First-principles data

## ZrO2(001) (monoclinic, hydroxylated, bridging OH at 7.5 nm⁻²), surface Zr atom (bonded to 6 O, and to O of the adsorbate; 1.1 Å below the adsorbate-free surface's top heavy atom) beside reacted acetylacetone (enol) (split into C5H7O2 (on Zr) and H (on O)), surface coverage 0.93 nm⁻²
r2SCAN ΔSCF on r2SCAN+rVV10 geometries results
remark: its lab check passed, but had no case like this; its calibration, in a metal, may not carry over; other products may be lower; less sure for a transition metal in a compound
binding energy E_b of the zirconium 3d5/2 level with respect to the vacuum level of the surface without adsorbates (calibrated to one measured line): 186.92 eV